Simulation summary

Crystal & Symmetry & Functional & D(E) averaged from about 0.2 eV below to about 0.2 eV above E$_{F}$ [states/eV per atom] & Isotropic shear modulus μ (Hill approximation) [GPa] & Hill-averaged Young's modulus [GPa] & Elastic stiffness c11 [GPa] & Elastic stiffness c12 [GPa] & Elastic stiffness c44 [GPa] \\
\hline
Ba2WAlO6 & Fm-3m & r2SCAN meta-GGA & 0.507 & 100.1 & 254.0 & 279.4 & 135.0 & 124.6 \\